Computed values

Formula & Symmetry & System & Method & Remark & Result \\
\hline
cubic boron arsenide & - & arsenic-site carbon & HSE06 hybrid DFT & - & transition level above valence band (0/-1) 0.07 eV; transition level below conduction band (0/-1) 1.76 eV \\
beta-gallium oxide & No. 12 & defect pair of a gallium vacancy defect and hydrogen in an interstitial position & HSE06 hybrid DFT & v_Ga–H_i can rearrange into a lower defect & transition level above valence band (-1/-2) 2.13 eV; transition level below conduction band (-1/-2) 2.05 eV \\
BaGe4O9 (barium tetragermanate) & No. 150 & germanium vacancy defect, site 6g at 0.15 0.66 0.59 & r2SCAN with HSE06 band edges & The perfect crystal gains by a distortion that a defect or a carrier set off in another calculation, so it is probably unstable at 0 K, and these numbers are for the undistorted form & transition level above valence band (-3/-4) 3.69 eV; transition level below conduction band (-3/-4) 1.51 eV \\
Ba2AgSb & No. 225 & antimony-site tin & HSE06 hybrid DFT & - & transition level above valence band (0/-1) 0.00 eV; transition level below conduction band (0/-1) 0.48 eV \\
Cd2ZnSe3 & No. 44 & selenium on the zinc site & DD-RSH-CAM & - & transition level above valence band (-1/-2) 2.02 eV; transition level below conduction band (-1/-2) 0.21 eV \\
beta-silicon nitride & - & defect pair of a silicon vacancy defect and oxygen in an interstitial position & r2SCAN meta-GGA & v_Si–O_i(+2) can rearrange into a lower defect; v_Si–O_i can rearrange into a lower defect & transition level above valence band (+3/+2) -0.43 eV \\
AlSiO3 & No. 162 & oxygen-site carbon & HSE06 hybrid DFT & - & transition level above valence band (-1/-2) 4.85 eV; transition level below conduction band (-1/-2) 1.96 eV \\
NaBa4Sb3O12 & No. 229 & sodium on the barium site & r2SCAN with HSE06 band edges & further charges may be stable & transition level above valence band (0/-1) 0.80 eV; transition level below conduction band (0/-1) 2.79 eV \\